First-principles data

* α-cristobalite SiO2(101) with 4.9 single silanols per nm², reaction O-ZnCl* + H → O-Zn* + HCl (ligand's removal by a hydrogen atom; following O-H* + ZnCl2 → O-ZnCl* + HCl; the grafted Zn is bonded to one O and one OH of the surface), 1.63 nm² cell: r²SCAN+rVV10 H-Cl distance at the transition state (a bond that the reaction forms) 1.49 Å, Zn-Cl distance at the transition state (a bond that the reaction breaks) 2.40 Å, lower bound on the transition state's imaginary frequency 257 cm-1
* otherwise clean GaAs(001) c(4×4)α, reaction AsH3(g) + Cl* → AsH2* + HCl(g) (exchange with a surface group; the molecule's H atom bonds to the surface group's Cl atom, and the rest of the molecule stays on the surface) at a surface Ga atom, H on a neighbouring As, middle dimer of its block, 1.28 nm² cell: r²SCAN+rVV10 H-Cl distance at the transition state (a bond that the reaction forms) 1.55 Å, As-H distance at the transition state (a bond that the reaction breaks) 1.81 Å, Ga-Cl distance at the transition state (a bond that the reaction breaks) 2.48 Å, lower bound on the transition state's imaginary frequency 644 cm-1